Calculated properties

r²SCAN+rVV10 gives Tl5Se2Br (space group I4/mcm) a gap slope with pressure of -132 meV/GPa, a computed gap slope with log volume of 3.65 eV, a computed least direct gap slope with log volume of 3.65 eV and a hydrostatic bulk modulus of 27.6 GPa.
DFT (r2SCAN) predicts that half-Heusler BiRhTi has a gap slope with pressure of 5.6 meV/GPa, a computed gap slope with log volume of -0.77 eV and a hydrostatic bulk modulus of 138 GPa.